r2SCAN meta-GGA predicts that Zr3Co2Ru (space group P4/mmm) has a bulk modulus B0 of 152 GPa.

r2SCAN meta-GGA predicts that Y2ReC2 (space group Pnma) has a bulk modulus B0 of 127 GPa.

r2SCAN meta-GGA predicts that DyZn5 (space group P6/mmm) has a bulk modulus B0 of 93 GPa.

r2SCAN meta-GGA predicts that CrVS3 (space group R-3) has a bulk modulus B0 of 96 GPa.

r2SCAN meta-GGA gives TbPdGa (space group Pnma) a bulk modulus B0 of 103 GPa.

r²SCAN+rVV10 predicts that Cs2ScInBr6 (space group R-3) has a bulk modulus B0 of 19 GPa.

r²SCAN+rVV10 gives zirconium nitride bromide (space group Pmmn) a bulk modulus B0 of 43 GPa.

r2SCAN meta-GGA predicts that EuAgSeF (space group P4/nmm) has a bulk modulus B0 of 62 GPa.

r2SCAN meta-GGA predicts that HfRh2Si2 (space group I4/mmm) has a bulk modulus B0 of 210 GPa.

r2SCAN meta-GGA gives ScIr3B2 (space group P6/mmm) a bulk modulus B0 of 273 GPa.

r2SCAN meta-GGA gives Sc3Ni2Cu2 (space group C2/m) a bulk modulus B0 of 104 GPa.

r2SCAN meta-GGA gives Ca2Ni3RuSi4 (space group P-4m2) a bulk modulus B0 of 126 GPa.